Calculated properties

YScInN3 (space group I4mm), neutral N vacancy (next to 1 In, 4 Sc and 1 Y), 30-atom cell, from the pure elements | PBEsol | defect formation enthalpy ΔHf 2.50 eV
Si6C5Ge (space group No. 25), neutral V_C defect (site 3 of 3), vs. pure elements, 48 atoms/cell | r2SCAN | defect formation enthalpy ΔHf 4.07 eV
monoclinic hafnium oxide (space group No. 14), neutral V_O defect (3-fold site), in the hafnium-rich limit, using a cell of 24 atoms | PBEsol (remark: doubtful: it includes the strain energy of another functional's geometry) | defect formation enthalpy ΔHf 1.21 eV
Sn2Ge7Si7 (space group C2), neutral Sn-on-Si antisite (next to 1 Ge and 3 Si), 32-atom cell, from the pure elements | PBE (remark: doubtful: it includes the strain energy of another functional's geometry) | defect formation enthalpy ΔHf 0.50 eV
Sc2InN3 (space group No. 71), neutral O_i defect, +2.4% biaxial strain in the (001) plane (cubic {110}), 30-atom supercell, referenced to the pure elements | PBE (remark: doubtful: it includes the strain energy of another functional's geometry) | defect formation enthalpy ΔHf 0.74 eV
ordered GaTe0.5Se0.5, neutral Te_Ga defect (next to 1 Ga and 3 Te) in a sheet, vs. pure elements, 36 atoms/cell | PBE (remark: doubtful: it includes the strain energy of another functional's geometry) | defect formation enthalpy ΔHf 2.38 eV
TaWS4 (space group P-6m2), neutral W vacancy, 24-atom cell, from the pure elements | MACE-MPA-0 (machine-learned potential) (remark: doubtful: it includes the strain energy of another functional's geometry) | defect formation enthalpy ΔHf 4.11 eV
TiMoN2 (space group Pmm2), neutral N vacancy (next to 4 Mo and 2 Ti), 32-atom cell, from the pure elements | PET-OMAD-S (machine-learned potential) | defect formation enthalpy ΔHf 3.05 eV
MgZn2O3 (space group No. 156), neutral V_O defect (site 6 of 6), vs. pure elements, 36 atoms/cell | PBEsol | defect formation enthalpy ΔHf 3.83 eV
ordered Sn0.2Si0.8C (space group No. 156), neutral H_i defect, vs. pure elements, 40 atoms/cell | LDA (remark: doubtful: it includes the strain energy of another functional's geometry) | defect formation enthalpy ΔHf 1.71 eV
LiMg (space group Amm2), neutral Mg vacancy, under -1.5% of biaxial strain in the (10-10) plane, 32-atom cell, Li-rich | PBE+D3(BJ) (remark: doubtful: it includes the strain energy of another functional's geometry) | defect formation enthalpy ΔHf 0.96 eV
ScTaFe3Pt3 (space group P-4m2), neutral Fe vacancy (next to 4 Fe, 4 Pt and 4 Ta), under -1% of biaxial strain in the (001) plane, 32-atom cell, from the pure elements | PET-OMat-S (machine-learned potential) | defect formation enthalpy ΔHf 1.42 eV
LiPtF6 (space group No. 148), neutral Pt_Li defect, vs. pure elements, 32 atoms/cell | PBE | defect formation enthalpy ΔHf 4.17 eV
Sn2CSi5 (space group Cmm2), neutral Si vacancy (site 2 of 3), 32-atom cell, from the pure elements | vdW-DF-cx (remark: doubtful: it includes the strain energy of another functional's geometry) | defect formation enthalpy ΔHf 0.60 eV
PdSbSe (space group P213), neutral Pd-on-Se antisite, 24-atom cell, from the pure elements | PET-OMat-S (machine-learned potential) | defect formation enthalpy ΔHf 0.88 eV
strontium sulfite (SrSO3) (space group No. 11), neutral Li_i defect, vs. pure elements, 30 atoms/cell | r2SCAN | defect formation enthalpy ΔHf 1.78 eV
ordered Sn0.75Ge0.25O2 (space group No. 71), neutral Ge_Sn defect (site 2 of 2), vs. pure elements, 24 atoms/cell | LAK (remark: doubtful: it includes the strain energy of another functional's geometry) | defect formation enthalpy ΔHf 0.83 eV
ReSTe (space group I-4m2, No. 119), neutral Re on the S site, 24-atom host supercell, chemical potentials taken from the elemental phases | WC (remark: doubtful: it includes the strain energy of another functional's geometry) | defect formation enthalpy ΔHf 5.58 eV
demicheleite-(Cl) (bismuth sulfochloride) (space group No. 62), neutral V_Cl defect, vs. pure elements, 24 atoms/cell | r2SCAN (remark: doubtful: it includes the strain energy of another functional's geometry) | defect formation enthalpy ΔHf 2.81 eV
zinc metavanadate (ZnV2O6) (space group No. 5), neutral Zn_V defect, vs. pure elements, 36 atoms/cell | PBE | defect formation enthalpy ΔHf 9.44 eV
ZnSiH6 (space group No. 74), neutral V_Zn defect, vs. pure elements, 32 atoms/cell | PET-OMat-S (machine-learned potential) | defect formation enthalpy ΔHf 2.04 eV
GeBi2Sb2Te7 (space group No. 156), neutral V_Te defect (site 5 of 7), vs. pure elements, 36 atoms/cell | PET-MAD-S 1.6 (machine-learned potential) (remark: doubtful: it includes the strain energy of another functional's geometry) | defect formation enthalpy ΔHf 1.73 eV
CrB-type nickel monoboride, neutral V_B defect, in the boron-rich limit, using a cell of 24 atoms | rev-vdW-DF2 (remark: doubtful: it includes the strain energy of another functional's geometry) | defect formation enthalpy ΔHf 0.05 eV
2H-AuAlO2, neutral H_i defect, vs. pure elements, 32 atoms/cell | PBEsol | defect formation enthalpy ΔHf 1.06 eV
ordered W0.5Mo0.5Se2 (space group No. 187), neutral V_Se defect (next to 3 Mo), vs. pure elements, 24 atoms/cell | LDA (remark: doubtful: it includes the strain energy of another functional's geometry) | defect formation enthalpy ΔHf 3.27 eV
Al4TaNb3O16 (space group Immm), neutral Nb-on-Al antisite (site 2 of 2), 24-atom cell, from the pure elements | LDA (remark: doubtful: it includes the strain energy of another functional's geometry) | defect formation enthalpy ΔHf 1.14 eV
ordered Hf0.25Zr0.25Ti0.5N (space group No. 12), neutral V_Zr defect, vs. pure elements, 32 atoms/cell | PBEsol | defect formation enthalpy ΔHf 2.75 eV
Mg8SiGe3 (space group Pm-3m), neutral Si-on-Ge antisite, 24-atom cell, from the pure elements | PBE | defect formation enthalpy ΔHf 0.35 eV
Ga3PAs2 (space group P3m1), neutral Ga-on-As antisite (site 1 of 2), under +0.5% of biaxial strain in the (0001) plane ({111} on the underlying cubic axes), 24-atom cell, from the pure elements | r2SCAN (remark: doubtful: it includes the strain energy of another functional's geometry) | defect formation enthalpy ΔHf 2.02 eV
SnSSe (space group P63mc), neutral S interstitial, under +1.6% of biaxial strain in the (0001) plane (on the ordered crystal's own axes), 24-atom cell, from the pure elements | PBE+D3 | defect formation enthalpy ΔHf 1.09 eV
ThAl2 (space group No. 191), neutral V_Al defect, in the aluminum-rich limit, using a cell of 36 atoms | r2SCAN | defect formation enthalpy ΔHf 2.02 eV
La5Sn3 (space group No. 193), neutral V_La defect (15-fold site), in the lanthanum-rich limit, using a cell of 32 atoms | MACE-MPA-0 (machine-learned potential) | defect formation enthalpy ΔHf 2.07 eV